DFT results

According to r2SCAN+rVV10, P-6m2 TaN(10-10) on I41/amd Mo2N(001) has a work of separation of 4.45 J m⁻², a smallest cross-interface atomic separation of 2.04 Å and a Φ(film) − Φ(substrate) of 1.67 eV.
At the r2SCAN level, BiTa on amorphous HfO2 (remark: a learned potential made the glass) shows a work function of the metal surface exposed by separating the interface of 4.07 eV and a work per unit area to separate the interface without relaxation of 0.336 J m⁻².
According to r2SCAN+rVV10, a film of Fm-3m Cu(111) on Fm-3m SrSe(100) (remark: this method failed a lab check: work of separation) has a work of separation of 0.962 J m⁻².
At the HSE06+SOC level, GaSb/In0.625Ga0.375As0.5625Sb0.4375 on GaSb(001) shows a conduction band offset (second layer relative to the first layer) of -0.613 eV, a valence band offset (first layer relative to the second layer) of 0.231 eV, a calculated bandgap of the first layer of 0.589 eV and a calculated bandgap of the second layer of 0.207 eV.